dizirconium silicide/gallium nitride (000-1); r2SCAN with HSE06 band edges (remark: this method failed its lab check); Schottky barrier to the conduction band: 1.56 eV; Schottky barrier to the valence band: 1.59 eV
C2/m TaAs2(20-1) on P-4m2 AlInP2(100) [zincblende (110)]; r2SCAN+rVV10 with HSE06 band edges (remark: this method failed a lab check: a barrier's change between two metals on one substrate); Schottky barrier to the conduction band: 0.76 eV; Schottky barrier to the valence band: 1.42 eV
CuPd(110)/zinc tungstate (010); r2SCAN+rVV10 with HSE06 band edges; Schottky barrier to the conduction band: 0.97 eV
R-3m MoB2(01-12) on Fm-3m HfO2(111); r2SCAN+rVV10 with HSE06 band edges (remark: this method failed a lab check: a barrier's change between two metals on one substrate); Schottky barrier to the conduction band: 1.95 eV; Schottky barrier to the valence band: 3.48 eV
silver(001)/zinc fluoride (110); r2SCAN+rVV10 with HSE06 band edges; Schottky barrier to the conduction band: 0.98 eV
rhodium(001)/Ti-terminated lead titanate (100); r2SCAN+rVV10 with HSE06 band edges; Schottky barrier to the conduction band: 1.18 eV
Nb₃S₄(11-20)/manganese telluride (10-10) interface; r2SCAN+rVV10 with HSE06 band edges (remark: this method failed a lab check: a barrier's change between two metals on one substrate); Schottky barrier to the conduction band: 0.67 eV; Schottky barrier to the valence band: 0.39 eV
PtGa₂/indium arsenide (110); r2SCAN with HSE06 band edges (remark: this method failed a lab check: a barrier's change between two contacts on one III–V crystal; this method failed a lab check: a barrier's change between two nitrides or other such compounds on Si or Ge); Schottky barrier to the conduction band: -0.34 eV; Schottky barrier to the valence band: 0.59 eV